* Li2 Mg1 Mn1 Pd4 (R$\bar{3}$m): GGA-PBEsol N(E) within ~0.2 eV of E$_{F}$ 0.250 states/eV per atom, spin polarization P close to the Fermi level -4.02 %, maximum local spin moment 3.827 μ_B
* NaTaS3 (C2/m), at 2 GPa: MACE-MPA-0 (machine-learned potential) volume per atom 21.4 Å³/atom